{"compound": "BiPF10", "space_group": "P-1", "system": "+2% biaxial strain in the (010) plane", "method": "HSE06@PBE", "theoretical Eg [eV]": 3.93}
{"compound": "rutile titania", "space_group": "P4_2/mnm", "system": "-1.5% biaxial strain in the (110) plane", "method": "GW (G0W0@PBE)", "theoretical Eg [eV]": 3.31, "observed": "unstrained TiO2 (rutile, P42/mnm): band gap 3.0 eV (bulk)"}
{"compound": "delafossite silver indium oxide", "space_group": "R-3m", "system": "+1% biaxial strain in the (0001) plane, other dimensions held", "method": "GGA-PBEsol", "theoretical Eg [eV]": 0.24, "observed": "unstrained AgInO2 (α, delafossite, R-3m): band gap 1.9 eV"}
{"compound": "NiW2", "space_group": "Fm-3m", "method": "r²SCAN+rVV10", "theoretical Eg [eV]": 0.00}